Calculated properties

* P63/mmc Zr(10-10) on Fm-3m SrO(100): r2SCAN+rVV10 with HSE06 band edges (remark: this method failed a lab check: a barrier's change between two metals on one substrate) Schottky barrier height for electrons 0.504 eV, Schottky barrier height for holes 4.27 eV
* LaSnBi [Cmcm, orthorhombic]: r2SCAN+rVV10 work of adhesion Wad on MgO(001) (r2SCAN+rVV10) 0.61 J/m2
* AsTeSe₂ [C2/c, monoclinic]: HSE06 calculated band gap 1.65 eV
* antifluorite diiridium phosphide (111)/rhombohedral sodium bifluoride (01-12) interface: r2SCAN+rVV10 minimum interfacial distance 2.53 Å, interface dipole 0.723 eV
* hexagonal hafnium(0001)/tetragonal zirconia(101) interface: r2SCAN+rVV10 (remark: this method failed a lab check: work of separation) interface separation energy 2.36 J/m2
* I-42d ZnCN2(110) on P-4m2 InGaP2(100) [zincblende (110)]: r2SCAN+rVV10 with HSE06 band edges valence band discontinuity ΔEv (positive if higher in ZnCN₂) -1.71 eV, conduction band discontinuity ΔEc (positive if higher in ZnCN₂) 1.43 eV
* tetragonal MnIr(101)/zircon-type tantalum borate (110) interface: r2SCAN+rVV10 minimum interfacial distance 1.92 Å, interface dipole -0.464 eV
* a-SiO₂–Ru₃Ga interface: r²SCAN (remark: a learned potential made the glass) effective work function of the metal on the dielectric 4.59 eV, work function of the metal surface exposed by separating the interface 4.57 eV, unrelaxed work of separation 0.540 J/m2
* β′-TaRu(101)/monoclinic Cu₂SiSe₃(010) interface: r2SCAN+rVV10 (remark: this method failed a lab check: work of separation) interface separation energy 2.61 J/m2
* fcc copper(100)/monoclinic AsS₂(100) interface: r2SCAN+rVV10 (remark: this method failed a lab check: work of separation) interface separation energy 1.40 J/m2
* Im-3m Nb(100) on P63/m Si3N4(10-10), fit 3: r2SCAN+rVV10 with HSE06 band edges (remark: this method failed a lab check: a barrier's change between two metals on one substrate) Schottky barrier height for electrons 3.06 eV, Schottky barrier height for holes 2.73 eV
* cubic argon(110)/columbite calcium metaniobate (010) heterostructure: r2SCAN+rVV10 with HSE06 band edges valence band discontinuity ΔEv (positive if higher in Ar) -2.54 eV, conduction band discontinuity ΔEc (positive if higher in Ar) 2.59 eV
* Fm-3m Li2O(111) on F-43m CdSe(111)A: r2SCAN+rVV10 with HSE06 band edges valence band discontinuity ΔEv (positive if higher in Li₂O) -1.12 eV, conduction band discontinuity ΔEc (positive if higher in Li₂O) 4.16 eV
* fcc platinum(100)/cubic barium magnesium tungstate (100) interface: r2SCAN+rVV10 (remark: this method failed a lab check: work of separation) interface separation energy 1.86 J/m2
* trigonal hafnium disulfide (0001)/trigonal silicon nitride (10-10) heterostructure: r2SCAN+rVV10 with HSE06 band edges valence band discontinuity ΔEv (positive if higher in HfS₂) -0.917 eV, conduction band discontinuity ΔEc (positive if higher in HfS₂) -5.21 eV
* orthorhombic Nb₃B₄(001)/hexagonal aluminum nitride (10-10) interface: r2SCAN+rVV10 minimum interfacial distance 2.44 Å, interface dipole 0.770 eV
* α-BiTaO₄(010)/tetragonal tin dioxide (101) heterostructure: r2SCAN+rVV10 with HSE06 band edges valence band discontinuity ΔEv (positive if higher in BiTaO₄) 0.347 eV, conduction band discontinuity ΔEc (positive if higher in BiTaO₄) 1.71 eV
* cubic ScPt₃(100) on a tetragonal bismuth oxybromide (001) substrate: r2SCAN+rVV10 with HSE06 band edges (remark: this method failed a lab check: a barrier's change between two metals on one substrate) Schottky barrier height for electrons -0.447 eV, Schottky barrier height for holes 3.24 eV
* monolayer platinum dioxide stacked on monolayer molybdenum diselenide: HSE06 with r2SCAN's spin-orbit shift calculated band gap of MoSe₂ 1.79 eV, calculated band gap of PtO₂ 3.43 eV
* hexagonal copper(II) sulfide (0001)/cubic tantalum nitride (100) interface: r2SCAN+rVV10 minimum interfacial distance 2.05 Å
* hexagonal manganese arsenide (10-10)/cubic SiC₂N₄(110) interface: r2SCAN+rVV10 (remark: this method failed a lab check: work of separation) interface separation energy 0.740 J/m2
* hcp lutetium(10-10)/tetragonal Ga₂AsP(100) [zincblende (110)] interface: r2SCAN+rVV10 minimum interfacial distance 2.53 Å, interface dipole -0.972 eV
* cubic strontium titanate (100)/cubic potassium magnesium fluoride (100) interface: r2SCAN+rVV10 interface separation energy 1.96 J/m2, minimum interfacial distance 1.97 Å, interface dipole -0.813 eV
* Fm-3m CoSi2(110) on Ia-3 Ho2O3(110): r2SCAN+rVV10 minimum interfacial distance 1.71 Å, interface dipole 2.61 eV